Calculated properties

According to r²SCAN ΔSCF on r²SCAN+rVV10 geometries, a surface Ta atom (bonded to 4 N, and to O of the adsorbate; level with the adsorbate-free surface's top heavy atom) beside reacted O3 (split into 3 × O (on Ta)) on bare cubic TaN(100), distorted (coverage 0.65 per nm²) (remark: its lab check passed, but had no case like this; the thin slab distorts; the surface is metastable, as it has a lower form; the slab is probably too thin, so it may be 0.4 eV off; other products may be lower) has a Ta 4f7/2 relative binding energy (substrate line set to zero) of 0.41 eV, a Ta 4f7/2 BE shift from the substrate line (initial-state part only) of -0.42 eV and a final-state component of the Ta 4f7/2 CLS (referenced to the substrate line) of 0.83 eV.

According to HSE06 ΔSCF on r²SCAN+rVV10 geometries, a Ta atom (bonded to 5 Cl, and to O of the surface) of intact adsorbed TaCl5 on α-cristobalite SiO2 (101) with a trimethylsiloxy grafting density of 2.4 nm⁻² and a surface OH density of 2.4 nm⁻² (coverage 0.61 per nm²) (remark: not checked against measurements; one of several forms of this termination; less sure, as electrons probably drifted into a level that the hole pulls down; less sure for a transition metal in a compound) has an E_B(Ta 4f7/2) − E_B(Ta 4f7/2 of Ta bonded to 5 Cl in gas-phase TaCl5) of -1.60 eV.

At the r²SCAN ΔSCF on r²SCAN+rVV10 geometries level, a Ta atom (bonded to 5 Cl, and to O of the surface) of intact adsorbed TaCl5 on hydroxylated α-Al2O3(0001) surface with 15.3 bridging OH groups per nm² (coverage 0.73 per nm²) (remark: not checked against measurements; a bond of the surface opens; less sure, as electrons probably drifted into a level that the hole pulls down; less sure for a transition metal in a compound) shows an E_B(Ta 4f7/2) − E_B(Ta 4f7/2 of Ta bonded to 5 Cl in gas-phase TaCl5) of -2.50 eV and an electronic relaxation part of the tantalum 4f7/2 XPS shift, referenced to Ta attached to 5 Cl in TaCl5 vapour of -1.10 eV.